Computed values

With r2SCAN + T-matrix and Boltzmann transport, we obtain for the Sb_C defect in 4H-SiC in P6_3mc, No. 186 (4H crystal, h site of the C sublattice, uncharged defect, spin 2S = 1, mean over all directions) (remark: this method missed its lab check; leaves out scattering by the defect's spin or reorientation; rough, as it's largely extrapolated to long waves) a lattice thermal conductivity κL (300 K, 1e21 defects/cm³) of 47.3 W/m-K.